Within hybrid DFT (HSE06), IrSrBa₂Se₆ (Fm3̄m, cubic) (remark: doubtful: it includes the strain energy of another functional's geometry) is found to have a ΔEf of -1.1 eV/atom.
Within SCAN+rVV10, Be2Si2P3Bi (C2) is found to have a ΔEf of -0.2 eV/atom.
Ti₂P₂O₉ (P2₁/c, monoclinic) (-0.8% uniaxial strain along [010]) was studied in DFT (r2SCAN) (remark: doubtful), where its hole eff. mass (directional harmonic avg.) equals 5.298 m_e.
Within SOGGA, ordered Ba₀.₅Sr₀.₅Cd (R3m, rhombohedral) is found to have a volume of 40 Å³/atom.